| formula | symmetry | case | theory | remark | ω_max(Γ) [1/cm] |
|---|---|---|---|---|---|
| NbWO4 | P-421m | - | DFT (PBEsol) | without LO-TO splitting | 759 |
| Bi2STeCl2 | P3m1 | +2% uniaxial strain along [0001] | PET-MAD-S 1.6+D3(BJ) (machine-learned potential) | without LO-TO splitting | 254 |
| RuPb2 | I4/mcm | - | DFT (PBEsol) | without LO-TO splitting | 181 |
| ScTiInAl | I4/mmm | - | DFT (PBEsol) | without LO-TO splitting | 307 |
| Rb2SrSnTe4 | I-42m | - | DFT (PBEsol) | without LO-TO splitting | 175 |
| BeZn4S3Te2 | R3m | +2% biaxial strain in the (10-10) plane | DFT (r2SCAN) | without LO-TO splitting | 494 |
| Co3Si | Fm-3m | - | PET-OMat-S (machine-learned potential) | without LO-TO splitting | 307 |
| TiPtAl | P63/mmc | +2.4% uniaxial strain along [11-20], other dimensions held | EAM (force field) | without LO-TO splitting | 305 |